Calculated properties

rhombohedral TiMn3Ag3S8 (space group R-3m) | r2SCAN | bulk modulus 72 GPa
tetragonal AlPd5P (space group P4/mmm) | r2SCAN | bulk modulus 185 GPa